Computed values

1. Mg₄Rh₇P₆ in #229, (100) facet, Mg₄Rh₂ termination above P: r2SCAN meta-GGA WF 4.16 eV
2. half-Heusler MnAuSb, (100) facet, a half-occupied layer of Au termination above MnSb: r2SCAN meta-GGA WF 4.34 eV
3. Sr₂CoZnN in #123, (001) facet, Sr₂N termination above CoZn: r2SCAN meta-GGA WF 2.51 eV
4. La2RuIr3P4 in P-4m2, (001) surface, ending in P over RuIr: r2SCAN meta-GGA WF 4.80 eV
5. MnAsS in #31, (010) facet, S termination above Mn: r2SCAN meta-GGA WF 5.63 eV
6. Y₂Al in #62, (001) facet, Y termination above Al: r2SCAN meta-GGA WF 2.83 eV
7. Ni₄Pt in #87, (121) facet, Ni₄Pt termination above Ni₄Pt: r2SCAN meta-GGA WF 4.93 eV
8. Rh2CuGa in Fm-3m, (110) surface, ending in Rh2CuGa over Rh2CuGa: r2SCAN meta-GGA WF 4.91 eV